Computed values

| compound | system | theory | bond distance between the antimony centre and the carboxyl O donor atom [Å] | shortest Sb–OH bond length [Å] | largest Sb–O(hydroxido) bond distance [Å] |
|---|---|---|---|---|---|
| Sb(C2H3O2)(OH)3⁻ (aq) | seesaw, singlet, ligand bound by 1 carboxyl O; ligand, in any protonation state: acetate | B3LYP-D4/C-PCM with no outer waters | 2.551 | 2.010 | 2.063 |